Simulation summary

Si–O bond cleavage in Si(OH)<sub>2</sub>F-OSiH<sub>3</sub> (a cluster model of SiO<sub>2</sub>) by HF in aqueous solution, no further explicit waters, etchant at 1 mol/L, associative path; DLPNO-CCSD(T)/CBS//B3LYP-D4 plus ωB97M-V/SMD solvation (remark: this method missed its lab check; the change with temperature is unreliable); log₁₀(k<sub>TST</sub>/s⁻¹) per bond (80 °C, [etchant] = 1 M) -3.6
V–O bond cleavage in VO(OH)<sub>2</sub>-OVO(OH)<sub>2</sub> (a cluster model of V<sub>2</sub>O<sub>5</sub>) by HF in aqueous solution, explicit solvation by 3 further H2O, 1 mol dm⁻³ etchant, mechanism in which the metal first coordinates the new ligand; LC-ωPBE-D3(BJ)/SMD//B3LYP-D4 (remark: this method missed its lab check; the change with temperature is unreliable; the metal has fewer neighbors than in many solids, so may react far more easily than its film; the metal may hold too few waters; ωB97M-V's barriers on metals are below measured ones; forms with a further bridge, which can be much lower, were left out); log₁₀(k<sub>TST</sub>/s⁻¹) per bond (80 °C, [etchant] = 1 M) 3.1
the aqueous cleavage of the Si-O bond of Si(OH)F2-OSiH3 (a cluster model of SiO2) by HF2⁻, 2 further explicit waters, etchant at 1 mol/L, associative path; r²SCAN-D4/SMD//B3LYP-D4 (remark: this method missed its lab check; the change with temperature is unreliable); log₁₀(k<sub>TST</sub>/s⁻¹) per bond (80 °C, [etchant] = 1 M) 8.2
aqueous Si-N scission with F⁻ as the etching species (Si(NH<sub>2</sub>)<sub>3</sub>-NHCH<sub>3</sub> cluster for SiCN), 3 extra explicit H2O, [etchant] = 1 M, associative pathway; ωB97M-V/C-PCM//B3LYP-D4 (remark: this method missed its lab check; the change with temperature is unreliable; ωB97M-V's Si-N barriers are far below those from measured etch rates); log₁₀(k<sub>TST</sub>/s⁻¹) per bond (80 °C, [etchant] = 1 M) -0.1
aqueous Si-O scission with F⁻ as the etching species (Si(OH)<sub>3</sub>-OSiH<sub>3</sub> cluster for SiO<sub>2</sub>), 3 extra explicit H2O, [etchant] = 1 M, associative pathway; r²SCAN-D4/SMD//B3LYP-D4 (remark: this method missed its lab check; the change with temperature is unreliable); log₁₀(k<sub>TST</sub>/s⁻¹) per bond (80 °C, [etchant] = 1 M) 4.1
Si-O bond breaking by HF(aq) in a cluster model of HSQ (SiH(OSiH<sub>3</sub>)<sub>2</sub>-OSiH<sub>3</sub>), 3 extra explicit H2O, [etchant] = 1 M, associative pathway; ωB97M-V/C-PCM//B3LYP-D4 (remark: this method missed its lab check; the change with temperature is unreliable); log₁₀(k<sub>TST</sub>/s⁻¹) per bond (80 °C, [etchant] = 1 M) 0.7
Si–Si bond cleavage by water in the Si cluster model Si(OH)F<sub>2</sub>-SiH<sub>3</sub> in the aqueous phase, 3 additional explicit water molecules, pure water, associative mechanism; r²SCAN-D4/SMD//B3LYP-D4 (remark: this method missed its lab check; the change with temperature is unreliable); log10 of the reaction rate per bond in 1/s from the Eyring equation for pure water at 80 °C -1.0; log10 of the reaction rate per bond in 1/s from the Eyring equation for pure water at 160 °C 0.0
aqueous H<sub>2</sub>O<sub>2</sub>/H<sub>3</sub>O⁺ oxidation of the Ga-P bond in the GaP model cluster Ga(OH)<sub>2</sub>(H<sub>2</sub>O)-PH<sub>2</sub>, 3 extra explicit H2O, preassociated etchant at 1 mol/L, multistep oxidation; LC-ωPBE-D3(BJ)/SMD//B3LYP-D4 (remark: this method missed its lab check; the change with temperature is unreliable; the metal has fewer neighbors than in many solids, so may react far more easily than its film; the metal may hold too few waters; ωB97M-V's barriers on metals are below measured ones); lg(k/s⁻¹) per bond from Eyring theory at 80 °C and c(preassociated etchant) = 1 mol/L -6.1
the aqueous cleavage of the Hf-O bond of Hf(OH)2F-OHf(OH)3 (a cluster model of HfO2) by water, 3 further explicit waters, in pure water, hydrolysis; r²SCAN-D4/SMD//B3LYP-D4 (remark: this method missed its lab check; the change with temperature is unreliable; the metal has fewer neighbors than in many solids, so may react far more easily than its film; the metal may hold too few waters; ωB97M-V's barriers on metals are below measured ones; forms with a further bridge, which can be much lower, were left out); log10 of the reaction rate per bond in 1/s from the Eyring equation for pure water at 80 °C 5.0; log10 of the reaction rate per bond in 1/s from the Eyring equation for pure water at 160 °C 6.3
ethylenediamine-promoted Si–O bond hydrolysis of the SiO<sub>2</sub> cluster model Si(OH)F<sub>2</sub>-OSiH<sub>3</sub> in water, 3 extra explicit H2O, [etchant] = 1 M, associative pathway; r²SCAN-D4/SMD//B3LYP-D4 (remark: this method missed its lab check; the change with temperature is unreliable); log₁₀(k<sub>TST</sub>/s⁻¹) per bond (80 °C, [etchant] = 1 M) 6.8
aqueous Ge-Si scission with F⁻ as the etching species (GeH<sub>2</sub>(OH)-SiH<sub>3</sub> cluster for SiGe), 3 extra explicit H2O, [etchant] = 1 M, associative pathway; r²SCAN-D4/SMD//B3LYP-D4 (remark: this method missed its lab check; the change with temperature is unreliable; ωB97M-V's barriers for Ge and SiGe are far above those from measured etch rates); log₁₀(k<sub>TST</sub>/s⁻¹) per bond (80 °C, [etchant] = 1 M) -8.3
hydrolytic cleavage of the hafnium–oxygen bond of the HfO<sub>2</sub> model compound Hf(OH)<sub>3</sub>-OHf(OH)<sub>3</sub> by H2O in an aqueous medium, hydrolysis in pure water, 3 additional explicit water molecules; ωB97M-V/C-PCM//B3LYP-D4 (remark: this method missed its lab check; the change with temperature is unreliable; the metal has fewer neighbors than in many solids, so may react far more easily than its film; the metal may hold too few waters; ωB97M-V's barriers on metals are below measured ones; forms with a further bridge, which can be much lower, were left out); log10 of the reaction rate per bond in 1/s from the Eyring equation for pure water at 80 °C 2.7; log10 of the reaction rate per bond in 1/s from the Eyring equation for pure water at 160 °C 4.4
the aqueous cleavage of the Si-N bond of Si(OH)2-NH in the ring Si(OH)2NH(SiH2NH) (a cluster model of silicon nitride) by F⁻, 3 further explicit waters, etchant at 1 mol/L, associative path; PBE0-D3(BJ)/SMD//B3LYP-D4 (remark: this method missed its lab check; the change with temperature is unreliable; ωB97M-V's Si-N barriers are far below those from measured etch rates); log₁₀(k<sub>TST</sub>/s⁻¹) per bond (80 °C, [etchant] = 1 M) 5.6
splitting of the Ti–N bond of Ti(OH)<sub>3</sub>-NHTi(OH)<sub>3</sub> (a molecular model of the oxidised surface of titanium nitride) on reaction with HF in water, explicit solvation by 3 further H2O, 1 mol dm⁻³ etchant, mechanism in which the metal first coordinates the new ligand; r²SCAN-D4/SMD//B3LYP-D4 (remark: this method missed its lab check; the change with temperature is unreliable; the metal has fewer neighbors than in many solids, so may react far more easily than its film; the metal may hold too few waters; ωB97M-V's barriers on metals are below measured ones; forms with a further bridge, which can be much lower, were left out); log₁₀(k<sub>TST</sub>/s⁻¹) per bond (80 °C, [etchant] = 1 M) 10.7
oxidation of the Ge–H bond in the germanium cluster model GeH(GeH<sub>3</sub>)<sub>2</sub>-H by HO<sub>2</sub>⁻ in water, single-step oxidation in 1 M etchant, 3 extra water molecules treated explicitly; DLPNO-CCSD(T)/CBS//B3LYP-D4 plus ωB97M-V/SMD solvation (remark: this method missed its lab check; the change with temperature is unreliable; B3LYP-D4 and ωB97M-V disagree, so the saddle may be misplaced; ωB97M-V's barriers for Ge and SiGe are far above those from measured etch rates); log₁₀(k<sub>TST</sub>/s⁻¹) per bond (80 °C, [etchant] = 1 M) -4.3
SiH<sub>3</sub>-H oxidation at the Si-H bond (oxidant: H<sub>2</sub>O<sub>2</sub>, solvent: water), single-step oxidation in 1 M etchant, 3 extra water molecules treated explicitly; r²SCAN-D4/SMD//B3LYP-D4 (remark: this method missed its lab check; the change with temperature is unreliable); log₁₀(k<sub>TST</sub>/s⁻¹) per bond (80 °C, [etchant] = 1 M) -3.0